compound, system, functional, remark, result
SiCl4 on α-cristobalite SiO2(101) with 4.9 single silanols per nm², "coverage 0.61 per nm², intact", rev-vdW-DF2//r2SCAN+rVV10, the same calculation in r2SCAN+rVV10 missed its lab check, "E_slab+ads − E_slab − E_ads,free -0.35 eV"
H2 adsorbed on Rh(111) precovered with 2.5 acac per nm², "1.57 nm² cell, acac: acetylacetonate", optB88-vdW//rev-vdW-DF2, the same calculation in rev-vdW-DF2 missed its lab check on clean surfaces, chemisorption or physisorption energy (negative if bound) -0.29 eV